Sc6GaBi2 in P-62m
functional: r²SCAN
interband part of Im ε(ω) at a photon energy of 0.5 eV: 22
interband part of Im ε(ω) at a photon energy of 0.75 eV: 25
interband part of Im ε(ω) at a photon energy of 1 eV: 20
interband part of Im ε(ω) at a photon energy of 1.25 eV: 14
interband part of Im ε(ω) at a photon energy of 1.5 eV: 16
interband part of Im ε(ω) at a photon energy of 2 eV: 18

hexagonal LuFe₆Ge₆ in P6/mmm
functional: r²SCAN
ρλ along the worst axis: 26.9 ×10⁻¹⁶ Ω m²

MnRh2Te2Se2 in C2/m
functional: r²SCAN
elastic constant C44: 45.1 GPa
elastic constant C55: 37.1 GPa
elastic constant C66: 22.2 GPa
elastic constant C15: -26.6 GPa
elastic constant C25: 1.7 GPa
elastic constant C35: -14.7 GPa

β-Rb₂C₂O₄
functional: r²SCAN
shear modulus: 11.5 GPa
modulus of elasticity: 30.9 GPa
Poisson's ratio ν: 0.34
ρ_calc: 3.35 g/cm^3
K: 31.4 GPa
universal anisotropic index: 3.0

VP4 in C2/c
functional: r²SCAN
ρλ along the worst axis: 53.0 ×10⁻¹⁶ Ω m²
degree of transport spin polarisation: 7 %

MgNi2Fe3Sb(PO4)6 in P1
functional: r²SCAN+U
Sb quadrupolar coupling constant C_Q (absolute value): 54.4 MHz
highest NQR transition frequency for Sb: 15.9 MHz

Cs2CeNp2Se6 in C2/m
functional: r²SCAN+rVV10
effective mass of electrons: 1.90 m_e

elpasolite Cs2NaScBr6 in Fm-3m
functional: r²SCAN+rVV10 shifted to the HSE06 gap
static refractive index n(0): 1.80
optical permittivity ε_opt: 3.23
refractive index n (λ = 589 nm): 1.84
Abbe no.: 27
direct-transition absorption onset at α = 1 × 10⁴ cm⁻¹: 4.66 eV
theoretical absorption onset relative to the band gap: 0.12 eV

triclinic ReTe₂ in P1̄
functional: r²SCAN+rVV10
average Bader volume per Re atom: 16.7 Å3
average Bader volume per Te atom: 30.3 Å3

RuRhGaSn in F-43m
functional: r²SCAN
shear modulus: 61.0 GPa
modulus of elasticity: 166 GPa
Poisson's ratio ν: 0.36
ρ_calc: 10.8 g/cm^3
K: 197 GPa
universal anisotropic index: 0.33

monoclinic PbMgHg₂F₈ in P2/m
functional: HSE
theoretical lowest direct bandgap: 4.58 eV
theoretical energy gap including spin-orbit interaction: 3.75 eV
theoretical min. direct gap (incl. SOC): 4.51 eV

tetragonal Ti₅Rh₄Cu in P4/mmm
functional: r²SCAN
remark: elastically unstable
ρ_calc: 8.09 g/cm^3

monoclinic Eu₂SiSe₄ in P2₁/m
functional: r²SCAN+rVV10
Eu 5d electron count per atom (filled states): 1.3
Eu 4f electron count per atom (filled states): 7.0
occupied Eu 4f band centre relative to the VBM: -0.23 eV
Si 3p electron count per atom (filled states): 2.3
Se 4p electron count per atom (filled states): 4.6
occupied Se 4p band centre relative to the VBM: -4.00 eV

orthorhombic La₄PtAu₃ in Pmm2
functional: r²SCAN
g(E_F): 0.82 per eV per atom

tetragonal CrPd₃Au₁₂ in P4/mmm
functional: r²SCAN
magnetic moment per atom: 0.00 μ_B/atom

rhombohedral Ba₂SbAt in R3̄m
functional: r²SCAN+rVV10
At 6p electron count per atom (filled states): 5.7
occupied At 6p band centre relative to the VBM: -3.32 eV

orthorhombic Mg₁₄AlSn in Amm2
functional: r²SCAN
optical reflectivity R at 450 nm: 89 %
optical reflectivity R at 550 nm: 88 %
optical reflectivity R at 633 nm: 88 %
optical reflectivity R at 650 nm: 88 %

orthorhombic LaMg₂Ru in Pnma
functional: r²SCAN
interband part of Im ε(ω) at a photon energy of 0.5 eV: 54
interband part of Im ε(ω) at a photon energy of 0.75 eV: 24
interband part of Im ε(ω) at a photon energy of 1 eV: 30
interband part of Im ε(ω) at a photon energy of 1.25 eV: 22
interband part of Im ε(ω) at a photon energy of 1.5 eV: 18
interband part of Im ε(ω) at a photon energy of 2 eV: 19

monoclinic Rb₂SiOS₂ in C2/m
functional: r²SCAN+rVV10 shifted to the HSE06 gap
static refractive index n(0): 1.77
optical permittivity ε_opt: 3.15
refractive index n (λ = 589 nm): 1.81
long-wavelength birefringence: 0.158
birefringence at a wavelength of 589 nm: 0.180
Abbe no.: 29

monoclinic RbYbP₄O₁₂ in P2₁/c
functional: r²SCAN
E_hull: 0.0 meV atom⁻¹
cohesive energy (E_coh): 5.39 eV/atom
ρ_calc: 4.03 g/cm^3
SOC-corrected formation energy: -2.600 eV/atom

rhombohedral LaMgIn₄O₈ in R3m
functional: r²SCAN
elastic constant C11: 203 GPa
elastic constant C12: 120 GPa
elastic constant C13: 103 GPa
elastic constant C33: 179 GPa
elastic constant C44: 29.0 GPa
elastic constant C14: 10.7 GPa

tetragonal Fe₂CoPdPt₄ in P4mm
functional: r²SCAN
bulk modulus: 221 GPa

Na3Mn(BO3)(PO4) in P21/m
functional: HSE
largest sphere-integrated Mn moment magnitude: 3.42 Bohr magnetons

trigonal Ag₂Sc₂ZrS₆ in P3̄1m
functional: r²SCAN
hole effective mass m_h* in the (001) plane: 0.79 m_e
c-axis hole mass m_h,c: 0.38 m_e